First-principles data

Formula	Space group	Case	Method	Remark	Energy relative to the R3m order with 14% unlike pairs [meV/atom]
InGaAl3Sb5	R3m	R3m order with 29% unlike pairs	PET-MAD-S 1.6 (machine-learned potential)	-	-0.233
Cd5SSeTe3	No. 160	ordered R3m structure with 29% unlike-atom pairs	TM	doubtful: it includes the strain energy of another functional's geometry	1.324
AlB2Ga2P5	No. 160	ordered R3m structure with 43% unlike-atom pairs	PET-OMAD-S (machine-learned potential)	-	12.10
Al3As5BGa	No. 160	ordered R3m structure with 7% unlike-atom pairs	r2SCAN	-	5.035